With r2SCAN, we obtain for an O atom (bonded to 1 Ga and 3 Zn; 3.92 Å from the defect) at interstitial H (charge -1; as H on metal; nearest metals Ga at 1.7 Å, In at 2.3 Å, Ga at 2.5 Å, Ga at 2.6 Å and Zn at 3.1 Å) in non-crystalline InGaZnO₄ formed by cooling at 270 kelvin per picosecond (remark: not checked against measurements; a learned potential made the glass; usually not the lowest form at this charge; without the cell's charged background, about 0.2 eV higher per unit of positive charge; with the core hole its sign may differ) an initial-state O 1s binding-energy shift (relative to its element's mean in the defect-free film) of 0.23 eV and an initial-state O 1s binding-energy shift (relative to the same atom without the defect) of -0.01 eV.